First-principles data

According to r2SCAN+rVV10, the reaction Mg-O + H2O → Mg-OH + H-O of one molecule with one Mg-O bond in glassy MgAl₂O₄ (at one 2.14 Å bond picked for a low product, with the attacked Mg bonded to 5 O, and the leaving O to 2 Al and 2 Mg at angles of 106°, 116° and 130° to the bond) (remark: a learned potential made the glass) has a calculated electronic gap of the cell at k = 0 before the gas molecule enters of 4.19 eV, a calculated band gap E_g of the simulation cell (Γ point, pre-reactive complex) of 4.31 eV, a calculated E_g(Γ) at the transition state of 4.28 eV and a calculated zone-centre energy gap of the cell at the product geometry of 4.21 eV.

According to DFT-LDA, wurtzite AlN doped with O (6.25% of anion sites), charge-compensated by cation vacancies (2.08% of cation sites) ((0001) film at +1% biaxial strain, Al47N45O3 cell, single domain) (remark: the same calculation in r2SCAN+rVV10 missed its lab check) has a piezoelectric modulus d33,f of a laterally clamped film along the surface normal of 5.66 pm/V.

According to rev-vdW-DF2//r2SCAN+rVV10, the reaction HF(g) → HF(surface, split or whole) on initially bare anatase TiO2(101), after adsorbing 7.8 HF per nm² (1.16 nm² cell) (remark: not checked against measurements; a rebuilt layer, which a real surface needn't reach) has a mean ΔE_rxn from zero up to this coverage of -1.10 eV and an average ΔE of reaction over the coverage range from 5.2 per nm² to the present coverage of -0.93 eV.

At the r2SCAN+rVV10 level, a short-circuited Mo(110)/ZrO₂(001)/Mo(110) capacitor with a polar Pca2_1 film (8 cation planes thick, bcc Mo strained to fit the film, abrupt single-domain model, polarization counted from cubic fluorite, at the interface that the polarization points toward) (remark: not checked against measurements; the film reconstructed here) shows an out-of-plane separation Δz between the film's outermost cations and the electrode's terminating plane of 2.55 angstrom, a buckling of the interfacial electrode plane of 0.38 angstrom, a net Bader charge on the half of the electrode adjacent to the interface of 0.49 e/nm², an average net Bader charge of the outermost O in the film of -1.26 e and a greatest out-of-plane protrusion of the film's O atoms past its interfacial cation layer of 1.24 angstrom.

At the rev-vdW-DF2 level, bond scission in Ta(CH₃)₂Cl* to give Ta(CH₃)Cl* and CH₃* on the N-terminated ε-TaN(101̄1) slab (remark: this method missed its lab check) shows an energy barrier for the surface reaction from the adsorbed initial state of 0.25 eV.

At the detailed balance with unit sticking on rev-vdW-DF2 level, adsorbed Al(N(CH₃)₂)2F on the Al–Rh-terminated (110) surface of RhAl (remark: this method missed its lab check on binding energies) shows a log10 of the desorption rate constant in s⁻¹ at 200 °C of -8.8, a log10 of the desorption rate constant in s⁻¹ at 300 °C of -3.8 and a log10 of the desorption rate constant in s⁻¹ at 400 °C of -0.4.

According to rev-vdW-DF2//r2SCAN+rVV10, the etch step (*O)2(*SiCl)SiCl + HCl(g) → (*O)(*SiCl)SiCl2 + *OH (HCl breaking the Si-O back bond; O inserted in two of its back bonds) on Cl-terminated Si(100)-(2×1) (one Cl per dimer atom) (simulation cell of 1.18 nm²) (remark: r2SCAN+rVV10 missed its lab check on barriers) has an activation barrier relative to the adsorbed reactants of 1.33 eV, a ΔE‡ measured from the separated reactants of 1.18 eV, an E_a (reverse) of 1.02 eV and an overall reaction barrier, taken as the greatest climb from any state to one after it of 1.33 eV.

At the CCSD(T)//ωB97X-D3(BJ) level, the reaction TaO(OH)(g) + e⁻ → Ta(OH)⁺(g) + O(g) + 2e⁻ (remark: not checked against measurements; a large triples correction; a ground state's spin is unsure) shows a thermochemical threshold E_th(0 K) of 15.13 eV.

According to r2SCAN+rVV10 on rescaled rev-vdW-DF2 geometries, Co_Al in Al(111) (site depth 2.4 Å) (remark: the same calculation in rev-vdW-DF2 missed its lab check on pure metals; a lower magnetic state may have been missed; reference state: a lower magnetic state may have been missed) has a segregation energy E_seg with respect to the same type of site at a depth of 4.7 Å (negative if this site is favoured) of 0.10 eV.

At the rev-vdW-DF2 level, Sb in place of one Rh atom 3.7 Å below the Rh(100) surface (remark: this method missed its lab check on pure metals) shows an energy change on replacing one rhodium atom with antimony drawn from gaseous SbH₃ less 3/2 H₂, the removed atom going to solid rhodium of -1.71 eV.

At the HSE06-D3(BJ)//r2SCAN+rVV10 with a ωB97M-V cluster correction level, the reaction O-WCl4* + H2O → O-WCl3(OH)* + HCl (co-reactant's ligand exchange; following O-H* + WCl5 → O-WCl4* + HCl; the grafted W is bonded to one O and one OH of the surface) on α-cristobalite SiO₂(101) surface with a single-silanol density of 4.9 nm⁻² (A = 1.63 nm² per surface cell) (remark: not checked against measurements) shows an E_ads before reaction (negative = bound) of -1.32 eV, an energy of the separated products relative to the separated reactants of 0.12 eV, a reaction energy excluding product desorption (separated reactants to adsorbed products) of -0.21 eV and an energy required to desorb the gaseous product of 0.33 eV.

At the RPBE//rev-vdW-DF2 level, the surface reaction SiHI₂* → SiI₂* + H* on the Si-terminated PtSi(011) surface (axes b < a < c) (remark: not checked against measurements) shows a reaction energy E_rxn, non-interacting separate adsorbates of -0.13 eV.

According to r2SCAN+rVV10//rev-vdW-DF2, Ir(CH₂CHCH₂)(CH₂CHCH)* dissociation into Ir(CH₂CHCH₂)* and CH₂CHCH* on Ir(211) (remark: the same calculation in rev-vdW-DF2 missed its lab check) has an energy barrier for the surface reaction from the adsorbed initial state of 0.56 eV.

At the transition-state theory on r2SCAN+rVV10 level, the reaction C6H17N2Si* + NH3 → SiMe2(NMe2)2 + NH2* at a full inhibitor layer of bis(dimethylamino)dimethylsilane (bound by SiMe2(NMe2)2 → SiC6H17N2* + ½ H2; 1.9 per nm²) on clean Ru(0001) surface (1.57 nm² supercell, gas pressure 10 Pa) (remark: this method missed its lab check on layers' densities and losses; the reference surface relaxed to a lower form) shows an Arrhenius E_a of the reaction from the adsorbed state at 250 °C of 0.97 eV, a log10 of the prefactor of the reaction from the adsorbed state in s⁻¹ at 250 °C of 13.0, a decadic logarithm of the rate coefficient in s⁻¹ for reaction out of the adsorbed state at 250 °C of 3.7, a log10 of the reverse rate constant in s⁻¹ at 250 °C of 4.7, an Arrhenius activation energy of the gaseous product's desorption step, 250 °C of 1.15 eV and a log10 of the pre-exponential factor for product desorption in s⁻¹ at 250 °C of 21.3.

At the DFT (PBEsol) level, Pt grown pseudomorphically on clean TiN(111) with Ti termination (remark: the same calculation in r2SCAN+rVV10 missed its lab check on wetting; the slab's magnetism may be an artefact) shows a ΔE_f (ML 1) per atom vs. unstrained bulk metal, negative for wetting of -1.27 eV, a differential formation energy per atom of monolayer 2 (reference: unstrained bulk metal) of 0.54 eV, a differential formation energy per atom of monolayer 3 (reference: unstrained bulk metal) of 0.30 eV and a Δγ = (E_ML/sub − E_sub − N E_bulk)/A of -2.63 J/m2.

At the PBEsol on r2SCAN+rVV10 geometries level, a shorted capacitor of wurtzite Al0.67Sc0.33N (0001) on Ti-ended TiN(111) and under Al(111) (8 cation planes thick, ordered alloy with zigzag chains of the rarer cation, rock-salt TiN and fcc Al strained to fit the film, abrupt single-domain model, polarized away from the top interface) (remark: not checked against measurements; the bottom electrode is strained by up to 5.6%; an electrode reconstructed) shows an out-of-plane electric field E_z inside the film (negative if antiparallel to P) of 3.7 MV/cm.